compound; system; theory; remark; result
layered hexagonal (held flat) Al0.67Sc0.33N with Ca on 8.33% of the cation sites and Ti on 8.33% of the cation sites; stress-free, one quasi-random Al24Sc16Ti4Ca4N48 cell; HSE06 on r2SCAN+rVV10 geometries; not checked against measurements; energy difference from the wurtzite phase, E − E_wurtzite 55.4 meV per formula unit
amorphous Al3O3N; one Ne atom, at one cell's bottleneck, in a ring of 5 Al, 1 N and 4 O atoms, centred 1.61 Å from the nearest atom of the undisturbed glass, closest contact Ne to O 2.12 Å, at the transition state; r2SCAN+rVV10; a learned potential made the glass; "net Bader charge of the neon atom -0.08 e; largest atomic displacement u_max (glass atoms only) 0.69 Å; energy cost of deforming the glass 1.24 eV"
AlH2(CH3) adsorbed on RuAl(110) exposing both Al and Ru atoms; -; detailed balance with unit sticking on RPBE//rev-vdW-DF2; "the same calculation in rev-vdW-DF2 missed its lab check on binding energies; a bond is so stretched that an adsorbate may be little more than its pieces"; "log10 k_des(200 °C) in s⁻¹ -18.8; log10 k_des(300 °C) in s⁻¹ -12.7; log10 k_des(400 °C) in s⁻¹ -8.5"
hydroxyl-terminated hexagonal La2O3(0001) with a surface OH density of 10.0 nm⁻²; "C atom (in CH4AlO; bonded to 3 H and Al) of the adsorbed product of the step O-AlMe2* + H2O → O-AlMe(OH)* + CH4 (earlier: AlMe3 monomer binds at O-H and loses Me as CH4), adsorbate coverage of 0.83 per nm²"; PBEsol ΔSCF on r2SCAN+rVV10 geometries; "its lab check passed, but had no case like this; one of several forms of this termination; the surface is metastable, as it has a lower form; the product may have lower forms; a little less sure, as it converged slowly"; C 1s core ionization energy (relative to the vacuum level of the surface with no adsorbate, calibrated using one experimental peak) 287.85 eV